formula & space group & system & method & result \\
\hline
Hf₂CSe MAX phase & - & +1.6% equibiaxial strain in (0001) & MGGAC & N(E) within ~0.2 eV of E_F 0.172 states/eV per atom \\
tetragonal BeCN₂ & #122 & +0.75% equibiaxial strain in (001) & PBE0 & theoretical energy band gap 6.67 eV \\
monoclinic Ca₂CoNi₃ & #12 & +1.2% strain applied along the [010] axis & DFT (PBEsol) & longest Co–X distance (X = first-shell neighbor) 2.484 Å; strain averaged over the two transverse directions -0.313 % \\
orthorhombic CsPbBr₃ & - & - & WC & theoretical E_g (direct) 2.878 eV \\
orthorhombic Sc₃GaAlSb₅ & #44 & - & OFR2 & reciprocal of the direction-averaged inverse hole effective mass 0.780 m_0 \\
orthorhombic Hf₂Ti₂In & #47 & +2% equibiaxial strain in (001) & PET-OMAD-S (machine-learned potential) & average volume per atom 20.0 A^3/atom \\
monoclinic C₃Si₇ & #8 & - & PET-OMat-S (machine-learned potential) & softest optical mode frequency at q = 0 (negative if unstable) 148.7 cm⁻¹ \\
PtNi3S6 & R3 & - & M06-SX & theoretical energy band gap 0.00 eV \\